According to r²SCAN, the P_Si-Va_Si complex in low quartz (silica) (charge -3) has a net Bader charge of one oxygen atom located 3.0 Å from the centre of the defect of -1.62 e, a net Bader charge of one oxygen atom located 3.1 Å from the centre of the defect of -1.62 e, a net Bader charge of one silicon atom located 3.5 Å from the centre of the defect of 3.17 e, a net Bader charge of one oxygen atom located 4.1 Å from the centre of the defect of -1.62 e, a net Bader charge of one silicon atom located 4.2 Å from the centre of the defect of 3.25 e and a Bader charge of one O atom 4.7 Å from the defect center (lower value of the 2 types at that distance) of -1.61 e.
At the r²SCAN level, a Zn atom (bonded to 4 O; 2.60 Å from the defect) at interstitial H (charge +1; as a hydroxyl; nearest metals Zn at 2.5 Å, In at 2.6 Å, Zn at 2.6 Å, Zn at 2.6 Å and Zn at 2.6 Å) in amorphous In-Zn oxide (In:Zn = 1:3) (remark: such values missed their lab check; a learned potential made the glass) shows a C_Q(⁶⁷Zn) of 24.0 MHz and a quadrupolar asymmetry of 0.48.
At the LAK on r²SCAN geometries level, an In atom (bonded to 6 O; 3.06 Å from the defect) at interstitial H (charge +1; as a hydroxyl; nearest metals Zn at 2.4 Å, In at 2.5 Å, In at 2.8 Å, In at 3.0 Å and In at 3.1 Å) in amorphous In-Ga-Zn-O (In:Ga:Zn = 5:1:3) (remark: such values missed their lab check, which had only other elements; a learned potential made the glass) shows a ¹¹⁵In C_Q of -322 MHz.
According to r²SCAN with semicore states, an O atom (bonded to 1 In and 2 Ga at 1.83 to 2.25 Å) in amorphous In-Ga-Zn oxide (In:Ga:Zn = 1:4:1) (defect-free, quenched sample 1) (remark: such values missed their lab check; a learned potential made the glass) has a ¹⁷O quadrupolar coupling constant C_Q of 5.29 MHz.
At the LAK on r²SCAN geometries level, In₂O₃ in the Ia-3 structure with 3.12% substitution of In by Hf (9.5×10²⁰ cm⁻³) (periodic array of neutral dopants, site beside 6 O, at the undoped r2SCAN lattice, site symmetry 2, no spin-orbit coupling) (remark: not checked against measurements; another form is close in energy, and other methods may prefer it) shows a number of free electrons donated by each dopant atom of 1.
According to RPBE-D3//r²SCAN+rVV10, CO₂ on the bare MgO(100) surface (coverage 0.71 per nm², intact) has an E_ads (negative for stable adsorption) of -0.31 eV.
At the detailed balance with unit sticking on rev-vdW-DF2 level, CH₃CH(CH₃)CH₃ on the Al/Sc-terminated (111) surface of Al₃Sc (remark: this method missed its lab check on binding energies) shows a log10(k_des/s⁻¹) at 200 °C of 11.0, a log10(k_des/s⁻¹) at 300 °C of 11.7 and a log10(k_des/s⁻¹) at 400 °C of 12.1.
At the ωB97M-V//ωB97X-D3(BJ) level, the gas-phase ligand exchange SnCl4 + Si2H6 → SnHCl3 + SiH3SiH2Cl (remark: not checked against measurements) shows a singlet TS enthalpy relative to isolated reactants (T = 298 K) of 127.6 kJ mol⁻¹.
According to RPBE on rescaled r²SCAN geometries, the point defect Oᵢ in W (tungsten) in #223 (most stable site, O next to 5 W, O taken from O2 gas) (remark: the same calculation in r2SCAN missed its lab check on heats of solution) has an energy of solution ΔE_sol (ZPE not included) of 0.10 eV and an E_sol incl. r2SCAN ZPE of 0.16 eV.
According to binary-encounter-Bethe (BEB) theory on Hartree-Fock orbitals with an ωB97M-V threshold, gaseous B(OEt)2 (name: diethoxoboron) (remark: not checked against measurements) has a peak electron-impact TICS of 14.9 Å² and an energy of the electron-impact ionisation cross-section maximum of 82 eV.
At the GGA-PBEsol level, an anatase cell of 8 TiO₂ units with 1 Mg and 2 Sb occupying Ti positions (lowest arrangement found, stress-free, space group P2, the ideal anatase cell's axes a ≤ b, single domain at 0 K and fixed strain) (remark: the same calculation in r2SCAN+rVV10 missed its lab check) shows a dielectric constant along b between fields of ±1 MV/cm of 32.1, an induced polarization along b at 1 MV/cm (stiffer sense) of 2.74 μC cm⁻², a charged energy density for a b-axis field of 1 MV/cm with the dielectrically stiffer polarity of 1.35 J/cm³, a field-induced polarization at 1 MV/cm along b in the softer sense of 2.77 μC cm⁻² and a volumetric capacitive energy density at 1 MV cm⁻¹ along b, for the field sign giving the larger induced polarization of 1.37 J/cm³.
At the HSE06 on r²SCAN+rVV10 geometries level, an unsupported 4-cation-layer (101) slab cleaved from ferroelectric o-ZrO₂ (Pca21) (polar axis c, with 1 × (OH⁻ added on the positive face and H⁺ added on the negative face) per 37 Å² cell) (remark: not checked against measurements; sensitive to the arrangement of H; the k-mesh can miss a band edge) shows a surface ionization energy at the positive end of the polarization of 6.82 eV, an IE of the P⁻ face of 7.01 eV, a P+ surface electron affinity of 1.60 eV, an electron affinity of the negative polar surface of 1.79 eV and a calculated band gap (counting any surface states) of 5.22 eV.
At the LAK on r²SCAN geometries level, an O atom (bonded to 1 In, 1 Ga and 2 Zn at 1.89 to 2.29 Å) in amorphous In-Ga-Zn-O (In:Ga:Zn = 1:1:2) (defect-free, quenched sample 1) (remark: such values missed their lab check; a learned potential made the glass) shows a ¹⁷O quadrupolar coupling constant C_Q of 4.16 MHz.
At the B2GP-PLYP-D3(BJ)//ωB97X-D3(BJ) level, gaseous GaH2(NiPr2) (name: (diisopropylamido)dihydridogallium) shows a vertical ionization energy of 7.95 eV.
According to RPBE//rev-vdW-DF2, the surface reaction RuOF₄(ads) + B(ads) → RuOF₃(ads) + BF(ads) on Ru(0001) (remark: this method puts whole depositions too far uphill) has a reaction energy with each species adsorbed separately of -2.07 eV.
According to ωB97M(2)//PBE0-D3(BJ), the gas-phase reaction Ru(acac)3 + H2O → Ru(OH)(acac)2 + Hacac (acac: acetylacetonato) (remark: not checked against measurements) has a ΔrH(298 K) of 151.8 kJ mol⁻¹.